Simulation summary

crystal, space group, functional, computed band gap [eV]
Ge3Si, R3m, PBEsol, 0.3